{"formula": "gaseous W(NtBu)(NMe2)2", "case": "name: (tert-butylimido)bis(dimethylamido)tungsten", "xc": "ωB97X-D3(BJ)", "center-to-ligand d_min(W–N) [Å]": 1.714, "center-to-ligand d_max(W–N) [Å]": 1.942, "θ_min(N–W–N) [deg]": 113, "maximum N–W–N valence angle [deg]": 135}
{"formula": "gaseous [W(NMe2)5]2", "xc": "PBE0-D3(BJ)", "remark": "a ground state's spin is unsure", "d_min(W-N), central atom to ligand [Å]": 1.952, "largest W-N separation between central W and a ligand N [Å]": 2.015, "IAO atomic charge at the W centre [e]": 1.49, "QTAIM charge on the central W [e]": 2.45, "M–M distance, where M is the central atom [Å]": 6.181}
{"formula": "gaseous W(NtBu)2(NH2)2", "xc": "PBE0-D3(BJ)", "d_min(W-N), central atom to ligand [Å]": 1.751, "largest W-N separation between central W and a ligand N [Å]": 1.959, "IAO atomic charge at the W centre [e]": 1.53, "QTAIM charge on the central W [e]": 2.59}
{"formula": "gaseous W(NtBu)(NMe2)", "case": "name: (tert-butylimido)(dimethylamido)tungsten", "xc": "ωB97X-D3(BJ)", "remark": "a ground state's spin is unsure", "center-to-ligand d_min(W–N) [Å]": 1.751, "center-to-ligand d_max(W–N) [Å]": 1.978, "N–W–N interatomic angle [deg]": 143}